First-principles data

In2GaAs2Sb (Cm) (+1.6% biaxial strain in the (100) plane, other dimensions held) was studied in PET-OMat-S (machine-learned potential), where its energy relative to the unstrained cell equals 5.100 meV/atom and its mean in-plane stress, positive in tension equals 1.654 GPa.
hexagonal diamond Si (P63/mmc) (+1.2% biaxial strain in the (0001) plane) was studied in DFT-LDA, where its energy relative to the unstrained cell equals 4.019 meV/atom and its mean in-plane stress, positive in tension equals 2.675 GPa.
Within DFT-LDA, Ga3P2As (P3m1) (+2.25% uniaxial strain along [0001]) is found to have an energy relative to the unstrained cell of 5.010 meV/atom and a uniaxial stress, positive in tension of 3.493 GPa.
HfZrSi2O8 (I-4m2) (+1.2% uniaxial strain along [100]) was studied in PET-MAD-S 1.6 (machine-learned potential), where its energy relative to the unstrained cell equals 1.774 meV/atom and its uniaxial stress, positive in tension equals 4.268 GPa.
LiPt4Au2Cd (Pmmm) (+2.4% biaxial strain in the (001) plane) was studied in PET-MAD-S 1.6 (machine-learned potential), where its energy relative to the unstrained cell equals 6.512 meV/atom and its mean in-plane stress, positive in tension equals 2.548 GPa.
Within MACE-MPA-0 (machine-learned potential), ordered Ga1.5Al0.5O3 (Cm) (-0.75% uniaxial strain along [001]) is found to have an energy relative to the unstrained cell of 0.429 meV/atom and a uniaxial stress, positive in tension of -1.720 GPa.
Within MACE-MPA-0 (machine-learned potential), δ-WN (P-6m2) (-0.75% uniaxial strain along [11-20]) is found to have an energy relative to the unstrained cell of 0.972 meV/atom and a uniaxial stress, positive in tension of -4.269 GPa.
Bi2FeAlO6 (R3) (+0.75% biaxial strain in the (0001) plane) was studied in MACE-MPA-0 (machine-learned potential), where its energy relative to the unstrained cell equals 1.297 meV/atom and its mean in-plane stress, positive in tension equals 2.245 GPa.
Within PET-OMAD-S (machine-learned potential), wurtzite SiGe (P63mc) (-3% uniaxial strain along [11-20]) is found to have an energy relative to the unstrained cell of 8.043 meV/atom and a uniaxial stress, positive in tension of -4.063 GPa.
CoPdNi2Si8 (Cm) (+0.8% biaxial strain in the (010) plane) was studied in MACE-MPA-0 (machine-learned potential), where its energy relative to the unstrained cell equals 1.104 meV/atom and its mean in-plane stress, positive in tension equals 1.576 GPa.
Li2CdSiS4 (I-4) (-3% uniaxial strain along [001], other dimensions held) was studied in PBE+D3(BJ), where its energy relative to the unstrained cell equals 4.034 meV/atom and its uniaxial stress, positive in tension equals -1.925 GPa.
CoNiSi2 (Pmn21) (+2% biaxial strain in the (001) plane) was studied in GFN1-xTB (tight binding), where its energy relative to the unstrained cell equals 7.046 meV/atom and its mean in-plane stress, positive in tension equals 3.702 GPa.
ordered W0.5Mo0.5O3 (P21) (+1.12% shear strain between [100] and [010]) was studied in DFT (PBEsol), where its energy relative to the unstrained cell equals 0.247 meV/atom and its shear stress equals 0.630 GPa.
ScInGaN3 (Imm2) (+2.4% biaxial strain in the (001) plane, other dimensions held) was studied in PET-OMat-S (machine-learned potential), where its energy relative to the unstrained cell equals 14.40 meV/atom and its mean in-plane stress, positive in tension equals 6.469 GPa.
ScInN2 (Pmn21) (+2.4% uniaxial strain along [001], other dimensions held) was studied in r2SCAN meta-GGA, where its energy relative to the unstrained cell equals 4.811 meV/atom and its uniaxial stress, positive in tension equals 4.264 GPa.
ordered In0.5Ga0.5Sb (P3m1) (-2% biaxial strain in the (10-10) plane) was studied in PET-MAD-S 1.6 (machine-learned potential), where its energy relative to the unstrained cell equals 7.206 meV/atom and its mean in-plane stress, positive in tension equals -1.882 GPa.